Simulation summary

Crystal	Space group	Functional	Result
Sr2H2Po	I4/mmm	r2SCAN meta-GGA	mean Bader basin volume (Sr) 20.0 Å³; mean Bader basin volume (H) 13.2 Å³; mean Bader basin volume (Po) 51.5 Å³
Zr5Sn3Ge	P6_3/mcm	r2SCAN meta-GGA	shear modulus 77.3 GPa; Young's modulus 190 GPa; Poisson ratio 0.23; density 7.60 g/cm³; hydrostatic bulk modulus 116 GPa; universal anisotropy index 0.01
Mg8Ag2Sn	C2/m	r2SCAN meta-GGA	mean Bader charge (Mg) 1.22 e; mean Bader charge (Ag) -3.49 e; mean Bader charge (Sn) -2.77 e
CsAgThS3	Cmcm	r2SCAN+rVV10	nearest neighbours (Ag–S) 2.51 Å; nearest neighbours (Th–S) 2.81 Å; nearest neighbours (Cs–S) 3.49 Å
YPd4Si2	P4_2/mnm	r2SCAN meta-GGA	interband ε2 (0.5 eV) 67; interband ε2 (0.75 eV) 54; interband ε2 (1 eV) 36; interband ε2 (1.25 eV) 26; interband ε2 (1.5 eV) 28; interband ε2 (2 eV) 13
KFe3(HPO4)2(H2PO4)F2	C2/c	r2SCAN+U	Neel temperature 15 K; mean field temperature 31 K; Curie Weiss temperature -8.6 K; magnon bandwidth 6.3 meV; fastest magnon speed 1.1 km/s; slowest magnon speed 0.67 km/s
Ca2SnGe2	P4/mbm	HSE06 hybrid DFT	calculated band gap 0.00 eV
Bi2ScO4F	P4/mmm	r2SCAN meta-GGA	hole mass (in the ab plane) 3.2 m_e; hole mass (along c) 0.41 m_e
Ba2MgPt4Ga3	P-4m2	r2SCAN meta-GGA	field gradient Vzz (Ba) -2.26 ×10²¹ V/m²; field gradient's asymmetry (Ba) 0.25; quadrupole coupling size (Ba) 12.9 MHz; highest NQR line (Ba) 6.52 MHz; field gradient Vzz (Mg) 0.85 ×10²¹ V/m²; field gradient's asymmetry (Mg) 0.00
CaSc2Te4	Imma	r2SCAN+rVV10	elastic constant (C11) 82.4 GPa; elastic constant (C12) 31.0 GPa; elastic constant (C13) 14.3 GPa; elastic constant (C22) 68.0 GPa; elastic constant (C23) 15.3 GPa; elastic constant (C33) 104 GPa
MgPt2Zn2	P4/mbm	r2SCAN meta-GGA	interband ε2 (3 eV) 9.4; interband ε2 (5 eV) 7.1
Cs4RbCuO2Se	P4/mmm	r2SCAN+rVV10 shifted to the HSE06 gap	refractive index at 589 nm (across c) 1.90; refractive index at 589 nm (along c) 1.93